Computed values

surface dissociation step CH3C(CH)OH* + * → CH3C(CH)O* + H* on Al/Rh-terminated RhAl(110) by RPBE//rev-vdW-DF2 → activation energy from the adsorbed reactant 0.35 eV
COH(ads) → CO(ads) + H(ads) on the Mo(321) surface by RPBE//rev-vdW-DF2 → activation energy from the adsorbed reactant 0.49 eV
RuO_ads → Ru_ads + O_ads on the (10-11) surface of ruthenium by rev-vdW-DF2 (remark: this method missed its lab check) → activation energy from the adsorbed reactant 0.22 eV
the reaction Al(CH3)2ClF* → Al(CH3)2F* + Cl* on Al-terminated γ-TiAl(110) by optB88-vdW//rev-vdW-DF2 (remark: the same calculation in rev-vdW-DF2 missed its lab check) → activation energy from the adsorbed reactant 0.51 eV
the reaction NO* → N* + O* on Si-terminated hexagonal MoSi2(10-11) by r²SCAN+rVV10//rev-vdW-DF2 (remark: the same calculation in rev-vdW-DF2 missed its lab check) → activation energy from the adsorbed reactant 0.15 eV
CH3CH2CHC* → CH3CHCHC* + H* on the Si-terminated C54-TiSi2(111) surface by rev-vdW-DF2 (remark: this method missed its lab check) → activation energy from the adsorbed reactant 1.06 eV
CH3N(CH)CH3(ads) → CH3N(C)CH3(ads) + H(ads) on the Cu(111) surface by rev-vdW-DF2 (remark: this method missed its lab check) → activation energy from the adsorbed reactant 0.65 eV
loss of one Cl atom from adsorbed SiClF2 to the surface, forming SiF2* and Cl*, on Si-terminated NbSi2(10-12) by RPBE//rev-vdW-DF2 → activation energy from the adsorbed reactant 0.20 eV
reaction Rh(CO)* → Rh* + CO* on Rh(111) precovered with 9.9 AlCl per nm², 1.01 nm² cell by RPBE//rev-vdW-DF2 (remark: the surface itself rearranges; the layer rearranges into a higher form than its reference, and a lower one may exist) → activation energy from the adsorbed reactant 1.77 eV
CHCHCHCHCH* -> CHCHCCHCH* + H* on δ-Ni2Si(100) with Ni termination, in the b < a < c setting by RPBE//rev-vdW-DF2 → activation energy from the adsorbed reactant 0.83 eV
reaction SiH3Cl* → SiH2Cl* + H* on Si-terminated CoSi2(111) precovered with 5.4 SiCl per nm², 1.12 nm² cell by RPBE//rev-vdW-DF2 (remark: DFT didn't follow the whole path; the reactant is unbound in this method, so this means little) → activation energy from the adsorbed reactant 0.89 eV
decomposition of adsorbed Al(CH3CH(CH2)CH3)3F to adsorbed Al(CH3CH(CH2)CH3)2F and adsorbed CH3CH(CH2)CH3 on IrAl(110) terminated by both Al and Ir by optB88-vdW//rev-vdW-DF2 (remark: the same calculation in rev-vdW-DF2 missed its lab check; a bond is so stretched that an adsorbate may be little more than its pieces; the barrier may be far too high, as the path may not begin at the reactant's lowest pose; the path may not begin at the reactant's pose) → activation energy from the adsorbed reactant 0.72 eV
SiI transfer from adsorbed cyclo[CH(SiI)CHCHCHCH] to the Si-terminated PtSi(011) surface (indexed with b < a < c) to leave adsorbed Cp by optB88-vdW//rev-vdW-DF2 (remark: the same calculation in rev-vdW-DF2 missed its lab check) → activation energy from the adsorbed reactant 0.67 eV
fragmentation of a C6 chain adsorbed on Al-terminated RuAl(100) into 2 surface-bound CCC species, chain-C6: a chain of bare carbon atoms by RPBE//rev-vdW-DF2 → activation energy from the adsorbed reactant 2.24 eV
surface dissociation step HN(CH3)2* + * → N(CH3)2* + H* on Al/Co-terminated CoAl(110) by r²SCAN+rVV10//rev-vdW-DF2 (remark: the same calculation in rev-vdW-DF2 missed its lab check; the slab's lower magnetic state isn't used) → activation energy from the adsorbed reactant 0.98 eV, saddle-point energy with respect to the gaseous reactant -0.31 eV
surface dissociation step CH3C(CH3)NCH* + * → CH3C(CH3)NC* + H* on Ni/Si-terminated NiSi(111) by r²SCAN+rVV10//rev-vdW-DF2 (remark: the same calculation in rev-vdW-DF2 missed its lab check) → activation energy from the adsorbed reactant 1.21 eV
reaction Al(C2H5)3* → Al(C2H5)2* + C2H5* on Al/Ni-terminated NiAl(110) precovered with 4.3 CO per nm², 0.94 nm² cell by RPBE//rev-vdW-DF2 (remark: it may split as it lands; the reactant is unbound in this method, so this means little) → activation energy from the adsorbed reactant 0.11 eV
reaction Cu(dmap)2* → Cu(CH3N(CH3)CH2CH(CH2)O)(dmap)* + H* on Al-terminated θ-CuAl2(001) precovered with 1.1 dmap per nm², 1.83 nm² cell, dmap: 1-dimethylamino-2-propoxide by RPBE//rev-vdW-DF2 (remark: the surface itself rearranges) → activation energy from the adsorbed reactant 1.90 eV, saddle-point energy with respect to the gaseous reactant 0.17 eV
surface step CHCHCHC(ads) → CHCHC(ads) + CH(ads) on CsCl-structured RuSi(110) with mixed Ru/Si termination by RPBE//rev-vdW-DF2 → activation energy from the adsorbed reactant 1.57 eV
the reaction SiH3N(CH3)2* → SiH2N(CH3)2* + H* on W(110) by rev-vdW-DF2 (remark: this method missed its lab check; it probably has a faster way to split) → activation energy from the adsorbed reactant 0.08 eV, saddle-point energy with respect to the gaseous reactant -3.20 eV
surface dissociation step CH3OH* + * → CH2OH* + H* on Co/Si-terminated CoSi(100) by optB88-vdW//rev-vdW-DF2 (remark: the same calculation in rev-vdW-DF2 missed its lab check) → activation energy from the adsorbed reactant 1.04 eV, saddle-point energy with respect to the gaseous reactant 0.18 eV
CHC(O)O(ads) → CC(O)O(ads) + H(ads) on the Ir(211) surface by rev-vdW-DF2 (remark: this method missed its lab check; the saddle has no imaginary mode on a rigid slab; the saddle is mainly another motion than the bond's breaking) → activation energy from the adsorbed reactant 0.85 eV